First-principles data

| Formula | Symmetry | Case | Method | Remark | Result |
|---|---|---|---|---|---|
| Nb2AsP | Imm2 | - | GGA-PBEsol | - | average DOS within approximately ±0.4 eV of the Fermi level 0.270 states/eV per atom |
| rhombohedral ordered Sn0.25Ge0.625Si0.125 | R3m, no. 160 | neutral Ge monovacancy (V(Ge)) (site 1 of 5), 32 atoms per supercell | SCAN | - | average DOS within approximately ±0.4 eV of the Fermi level 0.221 states/eV per atom |
| hexagonal TaNb5As6 | P-6m2, no. 187 | neutral Nb monovacancy (V(Nb)) (site 2 of 3), 36 atoms per supercell | WC | - | average DOS within approximately ±0.4 eV of the Fermi level 0.563 states/eV per atom |
| monoclinic B3N2As | C2/m, no. 12 | - | GGA-PBE | - | average DOS within approximately ±0.4 eV of the Fermi level 0.114 states/eV per atom |
| tetragonal ordered Ba0.5Sr0.5Bi3 | P4/mmm, no. 123 | - | GGA-PBE | - | average DOS within approximately ±0.4 eV of the Fermi level 0.569 states/eV per atom |
| tetragonal ordered Hf0.5Ti0.5N | P4/mmm, no. 123 | - | GGA-PBEsol | - | average DOS within approximately ±0.4 eV of the Fermi level 0.397 states/eV per atom |
| trigonal HfZrSe3Te | P3m1, no. 156 | - | rev-vdW-DF2 | - | average DOS within approximately ±0.4 eV of the Fermi level 0.207 states/eV per atom |
| monoclinic IrPtGeSi | Pm, no. 6 | - | GGA-PBE | - | average DOS within approximately ±0.4 eV of the Fermi level 0.194 states/eV per atom |
| tetragonal Co5Pt4Pd | P4/mmm, no. 123 | - | MS2 | - | average DOS within approximately ±0.4 eV of the Fermi level 0.697 states/eV per atom; spin polarization around the Fermi energy -39.60 %; maximum site-projected spin moment 1.968 μB |
| trigonal PtSSe | P3m1, no. 156 | Cl atom occupying a Se lattice site (Cl(Se)) (site 3 of 4), sublattice concentration 1/12 | GGA-PBEsol | doubtful: the average over energy may be far from the value at the Fermi level itself, and can even change the other way | average DOS within approximately ±0.4 eV of the Fermi level 0.234 states/eV per atom |
| monoclinic SnPtTe4 | P2/m, no. 10 | - | GGA-PBE | - | average DOS within approximately ±0.4 eV of the Fermi level 0.380 states/eV per atom |
| orthorhombic ZrN | Immm, no. 71 | - | rSCAN | - | average DOS within approximately ±0.4 eV of the Fermi level 0.326 states/eV per atom |
| NbPt2Si3 | Pmc21 | neutral Nb-on-Pt antisite (5-fold site), 24-atom cell | DFT-LDA | - | average DOS within approximately ±0.4 eV of the Fermi level 0.348 states/eV per atom |
| MoZn7 | Fm-3m | Li substituting for Zn (next to 12 Zn), 1 in 28 | GGA-PBE | - | average DOS within approximately ±0.4 eV of the Fermi level 0.244 states/eV per atom |
| TiMoN | I41md | - | GGA-PBEsol | - | average DOS within approximately ±0.4 eV of the Fermi level 0.736 states/eV per atom |
| trigonal Pt3TeSe5 | P3m1, no. 156 | neutral Se monovacancy (V(Se)) (site 5 of 5), 36 atoms per supercell | r²SCAN | - | average DOS within approximately ±0.4 eV of the Fermi level 0.286 states/eV per atom |
| VPtSi | F-43m | Al substituting for Si, 25% Al | GGA-PBEsol | - | average DOS within approximately ±0.4 eV of the Fermi level 0.743 states/eV per atom; spin polarization around the Fermi energy 75.66 %; total spin moment per cell 2.931 μB; maximum site-projected spin moment 0.783 μB |
| GaAs | P-3m1 | - | GGA-PBE | - | average DOS within approximately ±0.4 eV of the Fermi level 0.476 states/eV per atom |
| PtSn4 | Ccce | - | r²SCAN | - | average DOS within approximately ±0.4 eV of the Fermi level 0.309 states/eV per atom |
| orthorhombic TiPtSi2 | Pmn21, no. 31 | Ta atom occupying a Ti lattice site (Ta(Ti)), with 25% tantalum | GGA-PBEsol | - | average DOS within approximately ±0.4 eV of the Fermi level 0.438 states/eV per atom |
| V6BiSb3 | R3m | - | optB86b-vdW | - | average DOS within approximately ±0.4 eV of the Fermi level 0.865 states/eV per atom |
| rock-salt InN | Fm-3m | neutral In vacancy, 32-atom cell | GGA-PBEsol | doubtful | average DOS within approximately ±0.4 eV of the Fermi level 0.374 states/eV per atom |
| trigonal Ga2NP | P3m1, no. 156 | Si atom occupying a Ga lattice site (Si(Ga)) (next to 1 N), with 12.5% silicon | GGA-PBE | - | average DOS within approximately ±0.4 eV of the Fermi level 0.129 states/eV per atom |
| tetragonal Pt5Rh3 | I4/mmm, no. 139 | neutral O interstitial defect (O(i)), 32 atoms per supercell | GGA-PBEsol | - | average DOS within approximately ±0.4 eV of the Fermi level 1.460 states/eV per atom |
| orthorhombic NbVN2 | Pmm2, no. 25 | Ni atom occupying a vanadium lattice site (Ni(V)), sublattice concentration 1/8 | GGA-PBE | - | average DOS within approximately ±0.4 eV of the Fermi level 0.290 states/eV per atom |
| Fe4CoNi3 | Cmmm | - | GGA-PBE | - | average DOS within approximately ±0.4 eV of the Fermi level 0.905 states/eV per atom; spin polarization around the Fermi energy -42.52 %; maximum site-projected spin moment 2.646 μB |
| orthorhombic Hf7TiC4N4 | Pmm2, no. 25 | Mo atom occupying a Hf lattice site (Mo(Hf)) (site 5 of 5), sublattice concentration 1/14 | TPSS | - | average DOS within approximately ±0.4 eV of the Fermi level 0.254 states/eV per atom |
| trigonal BaCd2Sb2 | P-3m1, no. 164 | neutral Ba monovacancy (V(Ba)), 30 atoms per supercell | GGA-PBE | - | average DOS within approximately ±0.4 eV of the Fermi level 0.286 states/eV per atom |
| orthorhombic ordered Zr0.25Ti1.75N | Amm2, no. 38 | - | revPBE | - | average DOS within approximately ±0.4 eV of the Fermi level 0.529 states/eV per atom |
| monoclinic Ta6NbRu5Cu2 | Pm, no. 6 | neutral Ru-on-Cu antisite (Ru(Cu)) (13-fold site), 28 atoms per supercell | r²SCAN | - | average DOS within approximately ±0.4 eV of the Fermi level 0.573 states/eV per atom |
| orthorhombic Si7C | Amm2, no. 38 | Sb atom occupying a Si lattice site (Sb(Si)) (site 5 of 5), sublattice concentration 1/28 | LAK | doubtful | average DOS within approximately ±0.4 eV of the Fermi level 0.095 states/eV per atom |
| trigonal Hf3CN2 | P-3m1, no. 164 | neutral Hf monovacancy (V(Hf)) (next to 6 N), 24 atoms per supercell | r²SCAN | - | average DOS within approximately ±0.4 eV of the Fermi level 0.159 states/eV per atom |